r2SCAN+rVV10 predicts that isopropanol adsorbed on NH2/NH-terminated amorphous Si3N4 (4.3 NH2/nm², 4.3 NH/nm²) (1.16 nm² periodic slab model) (remark: one patch of a glass that a learned potential made; the slab has a lower form) has a nearest-neighbour distance from the molecule's H to surface N of 1.92 Å, a nearest-neighbour distance from the molecule's O to surface H of 1.97 Å and a Bader charge of the adsorbate of -0.03 e.

B2GP-PLYP-D3(BJ)//ωB97X-D3(BJ) gives the gas-phase dissociation EtPO3H2 → PO(OH)2 + C2H5 (parent molecule: ethylphosphonic acid) (remark: not checked against measurements) a bond dissociation energy D_0 of 3.79 eV.

G₀W₀@r2SCAN + r2SCAN relaxation energies gives B substituting for Hf in polar orthorhombic hafnium dioxide (Pca21) (remark: the carriers may be the host's own; a charge may not be stable; the host's gap may be too narrow; the carriers probably lie mostly on the host's atoms; not converged with the cell's size; not checked against measurements) a charge-state transition level (+2/+3) referenced to the VBM of 0.87 eV.

RPBE//rev-vdW-DF2 predicts that Al(CH3CH(CH2)CH3)F* → AlF* + CH3CH(CH2)CH3* on the Al/Co-terminated CoAl(110) surface has an ETS − EIS, with the adsorbed reactant as initial state of 0.52 eV.

PBEsol gives the clean TaC(100) surface with an adsorbed Mo_6 cluster (no chemical reaction with the support) (remark: the same calculation in r2SCAN+rVV10 missed its lab check; a larger cell may hold a lower, longer shape) an energy of the heaped or upright form less the flat-lying form of 1.01 eV.

transition-state theory on rev-vdW-DF2//r2SCAN+rVV10 gives the reaction [C2H5O]* + Hf(NMe2)4 → NMe2* + [C2H5O]Hf(NMe2)3 (Hf(NMe2)4 = tetrakis(dimethylamido)hafnium) at a full inhibitor layer of ethanol (bound by EtOH + OH* → C2H5O* + H2O; 5.4 per nm²), less one molecule per cell, on amorphous Al2O3 film surface with an areal OH density of 7.2/nm² (surface cell area 1.11 nm², p = 10 Pa) (remark: not checked against measurements; from a constrained structure, not a true saddle; one patch of a glass that a learned potential made; the slab has a lower form; with estimated vibrations) an Arrhenius activation energy of the surface reaction starting from the adsorbed state at 250 °C of 1.28 eV, a log10(k/s⁻¹) from the adsorbed state at 250 °C of -2.4, a log10 of the reverse rate constant in s⁻¹ at 250 °C of 2.3 and a log10 of the reaction probability at 250 °C of -15.2.

a collision-limit estimate on r2SCAN-D4//PBE0-D3(BJ) predicts that the gas-phase reaction RhCl → Rh + Cl (remark: not checked against measurements; spin-orbit coupling is treated only roughly; a ground state's spin is unsure) has a maximum possible log10 k∞ at 200 °C, k∞ in s⁻¹ of -28.0, a maximum possible log10 k∞ at 300 °C, k∞ in s⁻¹ of -20.6 and a maximum possible log10 k∞ at 400 °C, k∞ in s⁻¹ of -15.3.

r²SCAN predicts that an In atom (bonded to 5 O; to 6 O without the defect; 2.23 Å from the defect) at an O vacancy (charge +2; the missing O was bonded to 2 In and 2 Ga; nearest metals In at 2.2 Å, In at 2.5 Å, Ga at 2.5 Å, Ga at 2.6 Å and In at 3.0 Å) in amorphous multicomponent oxide with In, Ga and Zn cations in a mole ratio of 2:1:1 (remark: not checked against measurements; a learned potential made the glass; includes a lasting rearrangement of the glass; without the cell's charged background, about 0.2 eV higher per unit of positive charge; with the core hole its sign may differ) has an initial-state chemical shift of the In 1s binding energy from its mean in the defect-free film of 0.13 eV and an initial-state chemical shift of the In 1s XPS binding energy from the same atom's defect-free value of 0.33 eV.

rev-vdW-DF2//r2SCAN+rVV10 gives SiH3(NiPr2) on hydroxylated hexagonal La2O3(0001) at 10.0 OH nm⁻² (non-dissociative adsorption, θ = 0.83 nm⁻²) (remark: not checked against measurements; one of several forms of this termination; the surface is metastable, as it has a lower form) an E_slab+ads − E_slab − E_ads,free of -0.75 eV.

rev-vdW-DF2 predicts that O3 on acac-precovered Ru(0001) (2.5 acac/nm²) (1.59 nm² cell, acac: acetylacetonate) (remark: includes a transfer of charge that depends on the cell, and is probably overstated; an adsorbed state may be short-lived; only a state on top of the layer, and a chemisorbed one may have been missed; it may split as it lands) has a net charge of the adsorbed species by Bader analysis of -0.66 e, a work function shift upon adsorption of 0.92 eV and an ω_max of the adsorbate (harmonic) of 985 cm⁻¹.

ωB97X-D3(BJ) gives the TS structure for the gas-phase reaction between Al(CH3)3 and B(OH)(OSiH3)2 forming Al(OB(OSiH3)2)(CH3)2 with loss of CH4 (singlet path; second reactant: a molecular model of boron's hydroxyl; surface modeled: silica) a bond-forming H···C distance of 1.52 Å and a H–C Mayer bond order (forming bond) of 0.38.

ωB97M-V//ωB97X-D3(BJ) predicts that gaseous NbCl (name: niobium monochloride) (remark: not checked against measurements) has a first vertical ionization energy of 7.27 eV, a first adiabatic ionization energy of 7.17 eV and a vertical electron affinity EA_v of 1.00 eV.

r²SCAN gives a Si dangling bond with mixed back-bonding (two O, one Si) near SiO2-covered Si(001), model 2 (0.9 Å into the amorphous SiO2 from interface 1, total charge 0, reaction: Si-H + HF → Si-F + H2) (remark: one path at one site in one model; not checked against measurements) a back-reaction barrier, Eb,rev of 2.60 eV.

ωB97M-V//ωB97X-D3(BJ) gives gaseous W(CO)4(SMe2) (name: tetracarbonyl(dimethyl sulfide)tungsten) a cation relaxation energy (E_relaxed − E_neutral geometry) of -0.32 eV and a ΔE_relax (anion, neutral geometry → anion geometry) of -0.16 eV.

r2SCAN+rVV10 gives La/Ta co-substituted Pca2₁ HfO2 (La on 12.5% of cation sites, Ta on 12.5% of cation sites) (cell and ions relaxed to zero stress, single Hf24La4Ta4O64 SQS cell, single-domain state, 1 along the long axis, 3 along P measured from the fluorite phase) (remark: not checked against measurements; the polar phase is strongly distorted) a stress-form piezoelectric constant (e33) of -2.71 C m⁻², a stress-form piezoelectric constant (e31) of -2.47 C m⁻², a stress-form piezoelectric constant (e32) of -1.77 C m⁻², a stress-form piezoelectric constant (e15) of -0.43 C m⁻² and a stress-form piezoelectric constant (e24) of 0.70 C m⁻².

r²SCAN gives the fcc Cu(111) / D513 Cu2Al3(11-20) junction (stacking from bottom to top, 20:3 coincidence cell, strain ≤ 1.6%, close-packed rows rotated by 13° from one crystal to the next) (remark: an idealized interface) an interfacial layer separation between the bottom Cu and the top Cu2Al3 of 2.12 Å, a nearest-neighbour Cu–Al distance from the lower Cu to the upper Cu2Al3 of 2.36 Å and a shortest Cu-Cu distance (between the lower Cu and the upper Cu2Al3) of 2.41 Å.

harmonic transition-state theory on RPBE//rev-vdW-DF2 predicts that the dissociation of adsorbed SiSiSi into adsorbed Si2 and Si on Ir(211) (remark: the barrier may be too low, as DFT didn't follow the whole path) has a log10 of the backward rate constant in site⁻¹ s⁻¹ at 300 °C and unit coverages of 12.6.

r2SCAN+rVV10//rev-vdW-DF2 predicts that the Al(CH3)Cl* fragmentation step giving AlCl* + CH3* on a RhAl(110) slab with an Al/Rh mixed termination (remark: the same calculation in rev-vdW-DF2 missed its lab check) has an ETS − EIS, with the adsorbed reactant as initial state of 0.35 eV.

r2SCAN+rVV10 predicts that the etch step (*Si)2(*SiF)CF → the surface without it + CF2(g) (CF2 leaving, with its neighbour's F; C in place of the reacting Si atom) on F-terminated Si(100)-(2×1) (one F per dimer atom) (lateral cell size: 1.18 nm²) (remark: this method missed its lab check on barriers; for the first to leave a perfect terrace; the products lie above the transition state; the saddle covers only part of the step) has an activation energy of 4.52 eV and a largest forward energy span between any two states of the reaction profile, including desorption of 6.53 eV.

r²SCAN predicts that Cu interstitial in a-LaAlO3 (charge state 0, averaged over the lowest-energy site in each cell) (remark: a learned potential made the glass; charge or spin leaves the guest in some cells) has a net Bader charge of Cu of 0.24 e and a total magnetization of 1 Bohr magnetons.

r2SCAN+rVV10 gives one Ar atom in hydrogenated amorphous silicon carbonitride (SiCN:H) with 21% H (modelled as Si46N32C26H28) (at one cell's bottleneck, in a ring of 11 Si, 5 C and 6 N atoms, centred 1.69 Å from the nearest atom of the undisturbed glass, closest contact Ar to H 2.24 Å) (remark: not checked against measurements; the glass is a bond-switching model) a permeation energy barrier ΔE_perm (top of the easiest pathway through the glass, with the free gas as zero) of 0.82 eV, a diffusion activation energy ED (maximum along the most favourable pathway through the glass, measured from the most stable site) of 1.00 eV and a ZPVE contribution to the permeation energy barrier of 0.02 eV.

transition-state theory on rev-vdW-DF2//r2SCAN+rVV10 gives MoO2Cl2 adsorbed on a full inhibitor layer of aniline (bound by aniline → C6H6N* + ½ H2; 4.5 per nm²) on bare TiN(100) (1.78 nm² cell, gas at 10 Pa) (remark: not checked against measurements; it binds more strongly between the inhibitors; its electronic state is in doubt; with estimated vibrations) a log10 θ_mol,eq (fractional, non-reactive) at 400 °C of -10.7.

scalar-relativistic r2SCAN predicts that an isolated pair of neutral C and Y atoms (lowest electronic state found, positive if the Y end is positive) has a dipole moment function μ(R) at R = 1.5 Å of 5.54 D and a dipole moment function μ(R) at R = 1.6 Å of 5.85 D.

harmonic transition-state theory on optB88-vdW//rev-vdW-DF2 gives the reaction Mo((CH3)3CN)(NH3)* → Mo((CH3)3CN)* + NH3* on Mo/N-terminated β-Mo2N(001) (remark: the same calculation in rev-vdW-DF2 missed its lab check on barriers) a log10(k1/s⁻¹), forward step, T = 200 °C of 5.8, a log10(k1/s⁻¹), forward step, T = 300 °C of 7.1 and a log10(k1/s⁻¹), forward step, T = 400 °C of 8.0.